## BeNi₃Ho₅ in C2/m, No. 12
r2SCAN results
volume per atom: 21 Å3/atom

## RuNiSrB₂ in P4/nmm, No. 129
PBEsol results
volume per atom: 15 Å3/atom

## Sc₂CoCuO₆ in R3, No. 146
r²SCAN+rVV10 results
volume per atom: 10 Å3/atom

## Cs2Cu2ZrTe4 in P42/mcm, no spin
PBE results
volume per atom: 35 Å3/atom

## CdFeC₂O₆ in P1̄, No. 2
r²SCAN+U results
volume per atom: 11 Å3/atom

## LaPtCuGe2 in P4/nmm
PBE results
volume per atom: 19 Å3/atom

## PdCl₃ in Immm, No. 71
r²SCAN+rVV10 results
volume per atom: 22 Å3/atom

## WVC₂ in R3m, No. 160
PBE results
volume per atom: 10 Å3/atom

## IrBaH₇ in Imm2, No. 44
r2SCAN results
volume per atom: 12 Å3/atom

## Sc₅LiS₈ in C2/m, No. 12
r2SCAN results
volume per atom: 20 Å3/atom

## BaNa in Cmcm, No. 63
PBE results
volume per atom: 52 Å3/atom

## In₂VTi in P4/mmm, No. 123
r2SCAN results
volume per atom: 19 Å3/atom

## Fe₃NiO₅F in P2₁/c, No. 14
r²SCAN+U results
volume per atom: 10 Å3/atom

## V₂O₂N in Cc, No. 9
r2SCAN results
volume per atom: 10 Å3/atom

## Zn₂Ni₃Y in P6/mmm, No. 191, nonmagnetic calculation
r2SCAN results
volume per atom: 14 Å3/atom

## LaThPSe3 in Pc
r²SCAN+rVV10 results
volume per atom: 25 Å3/atom